Relaxed structures from a DFT study of Sc on Zr's site next to Ti on Zr's site in ZrO2 (P21/c)

They can include metastable forms, forms that only their symmetry keeps from distorting, and reference structures, such as a clean host or a free molecule. Many lattices were held, and may come from another functional. Learned potentials proposed many of the starting structures, and made any amorphous part.

A supercell with the defect (96 O, 1 Sc, 1 Ti and 46 Zr atoms, net moment 1 μB), relaxed in HSE06:
144
Lattice="-4.2917 -10.4497 -5.2508 4.2917 -10.4497 5.2508 -11.1685 5.2249 5.2802" pbc="T T T"
Zr -3.392 -10.229 -3.754
O -4.956 -9.117 -2.76
O -4.515 -11.815 -2.492
O -4.491 -6.572 -2.496
O -7.751 -9.543 -1.883
O -2.609 -14.786 -1.825
O -2.624 -9.551 -1.848
O -2.596 -4.239 -1.845
Zr -6.055 -10.659 -1.53
Zr -6.081 -5.476 -1.52
Zr -3.813 -13.294 -1.081
Zr -8.969 -8.074 -1.095
Zr -3.803 -8.058 -1.094
O -2.171 -17.411 -0.802
O -7.252 -12.151 -0.809
O -2.113 -12.159 -0.785
O -7.266 -6.951 -0.773
O -12.419 -6.929 -0.758
O -2.112 -6.918 -0.772
O -0.201 -19.596 -0.117
O -5.375 -14.399 -0.116
O -0.225 -14.395 -0.125
O -10.533 -9.181 -0.115
O -5.382 -9.188 -0.13
O -0.218 -9.169 -0.143
O -10.528 -3.952 -0.106
O -5.399 -3.97 -0.115
O -0.254 -3.939 -0.126
O -4.928 -11.719 0.133
O -10.082 -6.502 0.147
O -4.929 -6.501 0.142
O -3.043 -13.969 0.796
O -8.19 -8.763 0.78
O -3.051 -8.739 0.791
O -13.337 -3.52 0.812
O -8.198 -3.518 0.806
O -3.041 -3.52 0.773
Zr -1.334 -18.073 1.093
Zr -6.491 -12.841 1.109
Zr -1.349 -12.832 1.103
Zr -11.654 -7.619 1.124
Zr -6.492 -7.619 1.117
Zr -1.318 -7.646 1.136
Zr -11.645 -2.382 1.129
Zr -6.508 -2.384 1.121
Zr -1.289 -2.438 1.144
Zr -4.251 -15.459 1.533
Zr 0.907 -15.441 1.521
Zr -9.398 -10.232 1.543
Zr -4.246 -10.23 1.533
Zr 0.895 -10.224 1.534
Zr -9.401 -5.005 1.541
Zr 0.931 -5.031 1.534
Zr -4.25 0.234 1.487
Zr -4.212 -5.013 1.555
O -2.521 -0.896 1.736
O -2.537 -16.586 1.846
O -2.555 -11.36 1.843
O -7.695 -11.357 1.858
O -12.853 -6.132 1.863
O -7.701 -6.148 1.866
O -2.501 -6.141 1.863
O -7.706 -0.908 1.863
O -0.699 -9.188 2.448
O -0.675 -14.353 2.509
O -5.807 -14.329 2.512
O -10.972 -9.117 2.527
O -5.813 -9.107 2.513
O -10.959 -3.882 2.52
O -5.792 -3.886 2.51
O -0.636 -3.921 2.515
O -5.804 1.334 2.489
O -5.353 -17.024 2.777
O -10.505 -11.788 2.777
O -5.363 -11.789 2.768
O -0.225 -11.823 2.757
O -0.167 -6.682 2.824
O -10.519 -6.569 2.776
O -5.358 -6.569 2.77
O -10.528 -1.336 2.787
O -5.357 -1.339 2.75
O -8.616 -14.763 3.43
O -3.48 -14.784 3.434
O -8.62 -9.522 3.421
O -3.482 -9.546 3.422
O 1.615 -9.419 3.441
O -8.619 -4.311 3.418
O -3.45 -4.334 3.423
O -8.634 0.914 3.433
Zr -6.916 -15.898 3.747
Zr -6.921 -10.665 3.748
Zr -1.756 -10.635 3.72
Zr -12.084 -5.444 3.748
Zr -6.92 -5.445 3.746
Zr -6.93 -0.222 3.738
Zr -12.079 -10.675 3.753
Zr -1.723 -5.505 3.759
Zr -12.084 -0.222 3.767
Zr 0.367 -13.331 4.149
Zr -4.659 -2.845 4.149
Zr -9.819 -13.284 4.172
Zr -4.666 -13.279 4.164
Zr -9.827 -8.055 4.18
Zr -4.681 -8.063 4.174
Ti 0.617 -8.106 4.191
Zr -9.824 -2.84 4.172
Zr -9.847 2.422 4.169
O -2.961 -12.159 4.478
O -8.132 -12.134 4.505
O 2.086 -12.04 4.513
O -8.149 -6.89 4.532
O -2.98 -6.935 4.484
O -8.127 -1.705 4.491
O -1.012 -9.143 5.081
O -6.232 -3.956 5.137
O -6.244 -9.173 5.152
O -10.979 -11.702 5.395
O -5.79 -11.716 5.402
O -0.638 -11.72 5.374
O -10.954 -6.481 5.41
O -5.797 -6.494 5.398
O -0.646 -6.471 5.414
O -10.941 -1.266 5.426
O -5.786 -1.271 5.388
O -10.959 3.927 5.415
O -3.889 -8.755 6.045
O 1.232 -8.704 5.984
O -3.9 -3.508 6.042
O -9.058 -8.745 6.057
O -9.042 -3.547 6.056
O -9.073 1.698 6.067
Zr -2.173 -7.61 6.346
Zr -7.37 -7.578 6.412
Zr -7.339 -2.397 6.367
Zr -5.112 -10.207 6.8
Zr -5.094 -5.013 6.797
O -8.573 -11.349 7.136
O -3.384 -6.127 7.106
O -8.538 -0.91 7.12
O -8.611 -6.165 7.229
O -6.679 -9.092 7.783
O -6.654 -3.864 7.766
O -6.197 -6.548 8.015
Sc -7.714 -5.321 8.954
